DFT results

| formula | case | theory | remark | result |
|---|---|---|---|---|
| In_As near the HfO2/InAs(001) interface with In termination of the InAs | 5.0 Å into the InAs from interface 2, the lower cation-terminated (001) face of InAs against HfO2, at a site bonded to 4 In | HISS | one site in one model; one charge is only metastable; includes a wider rearrangement of the stack; the same calculation in HSE06 missed its lab check | transition level above valence band of InAs (+3/+2) -0.06 eV |
| vacant oxygen site near the boundary between the Al2O3 overlayer and indium-terminated InAs(001) | 1.1 Å into the amorphous Al2O3 from interface 2, the lower cation-terminated (001) face of InAs against Al2O3, at a site bonded to 2 Al + 1 In | DFT-HSE06 | one site in one model; one charge is only metastable; not converged with the cell's size; this method missed its lab check | transition level above valence band of InAs (+1/0) 0.45 eV; transition level below conduction band of InAs (+1/0) -0.21 eV; transition level above valence band of amorphous Al2O3 (+1/0) 2.33 eV; transition level below conduction band of amorphous Al2O3 (+1/0) 3.11 eV |